{"formula": "the gas-phase dissociative electron attachment e⁻ + TiMeCl → TiMe⁻ + Cl", "xc": "B2GP-PLYP-D3(BJ)//ωB97X-D3(BJ)", "remark": "not checked against measurements", "thermodynamic threshold energy at 0 K [eV]": 4.28}
{"formula": "amorphous Si3N4 with 4.3×10¹⁴ cm⁻² NH2 and 4.3×10¹⁴ cm⁻² NH", "case": "reaction Mo(cht)(CO)3 → Mo(cht)(CO)2* + CO (Mo(cht)(CO)3 = tricarbonyl(cycloheptatriene)molybdenum) at a full inhibitor layer of butanal (bound by butanal → C4H8O*; 0.9 per nm²), 1.16 nm² surface unit cell, gas-phase pressure of 10 Pa", "xc": "transition-state theory on optB88-vdW//r2SCAN+rVV10", "remark": "not checked against measurements; an unconfirmed saddle; its edge-sharing tetrahedra may be unusually reactive; one patch of a glass that a learned potential made; the slab has a lower form; with estimated vibrations", "log10 of the net rate per site in s⁻¹ at 150 °C, ignoring competing reactions": -5.7, "log10 of the net rate per site in s⁻¹ at 250 °C, ignoring competing reactions": -4.9, "log10 of the net rate per site in s⁻¹ at 350 °C, ignoring competing reactions": -4.4}